Ca5Ge3 (space group I4/mcm), neutral helium interstitial, 32-atom supercell | DFT-LDA (remark: doubtful: the average over energy may be far from the value at the Fermi level itself, and can even change the other way) | electronic DOS in a window of about ±0.4 eV centered on the Fermi energy: 0.469 states/eV per atom